At the PBEsol on HSE06 geometries level, the V_O-Mg_Ti complex in rutile titanium(IV) oxide (space group P42/mnm, no. 136) (charge -1, spin 1/2, about C1 symmetry, nucleus: Ti with 6 O at 1.92 to 2.00 Å, 3.58 Å from the atom with the most spin, mean of 2 alike) (remark: not checked against measurements) shows a quadrupole coupling eQVzz/h of ⁴⁷Ti of -12.1 MHz.